First-principles data

| Crystal | Symmetry | Theory | Remark | Energy of mixing from Sr2IrPt and Sr2IrCo in the R3m structure [meV/atom] |
|---|---|---|---|---|
| Sr8Ir4Co3Pt | R3m | r²SCAN | doubtful: it includes the strain energy of another functional's geometry | 2.441 |